- monoclinic Au2SbSr2 (C2/m, no. 12): r2SCAN+rVV10 Im ε_inter at ħω = 3 eV 9.7, Im ε_inter at ħω = 5 eV 5.0
- trigonal BaCaGe2Mg2 (P-3m1, no. 164): r2SCAN meta-GGA reflectivity for light of wavelength 450 nm 47 %, reflectivity for light of wavelength 550 nm 47 %, reflectivity for light of wavelength 633 nm 49 %, reflectivity for light of wavelength 650 nm 48 %